Simulation summary

As2H4MgO8 in P-1 by PBE => average volume per atom 12.4 Å3/atom
LaRu3Si2 in P6/mmm, uniaxial [0001] strain of +3%, laterally clamped by MACE-MPA-0 (machine-learned potential) => E_strained − E_unstrained 9.847 meV per atom, uniaxial stress (+ tensile, − compressive) 5.934 GPa
AlHO2 in Pa-3, Pa-3 symmetry before optimization by WC => calculated band-gap energy 5.45 eV
Pb3Se3SnTe in Pm by B3LYP (remark: doubtful: the step to a band edge, which was taken from another method's bands, may not hold here) => calculated band-gap energy 0.95 eV
cubic AgBr6Cs2Ga by PBE => calculated band-gap energy 0.00 eV
Sn3Zr2TiO9 in Amm2 by SevenNet-0 (machine-learned potential) (remark: without LO-TO splitting) => top zone-centre optical mode 719 cm^-1
Hg2STe2Zn in Imm2 by PBE => ΔH_f -0.32 eV atom⁻¹
MgCdSe2 in R3m, -0.5% biaxial strain in the (10-10) plane by PBE => c-axis lattice parameter 20.96 angstrom, volumetric mass density 4.343 g/cm³, average distance from each atom to its closest neighbor 2.614 angstrom, shortest Se–neighbor distance in the first coordination shell 2.591 angstrom, d_max from Se to its first coordination shell 2.673 angstrom, out-of-plane strain ε_⊥ for the (10-10) orientation 0.499 %
MoPtSi4Ti2 in Pm by PET-OMAD-S (machine-learned potential) => bulk modulus K 164 GPa
Au7LiO4 in C2/m by PBEsol => directional harmonic mean hole mass ⟨1/m_h*⟩⁻¹ 0.237 m_e
Bi2SbSe3 in P-3m1 by r²SCAN => mean density of states in a window of roughly ±0.2 eV centred on E_F 0.550 states/eV per atom
MgO2Zn in P4/mmm, biaxial ε_∥ = -3%, (001) plane by GW (G0W0 from PBE) => calculated band-gap energy 3.37 eV [expt.: Mg0.5Zn0.5O (alloy): band gap 4.5 eV (film)]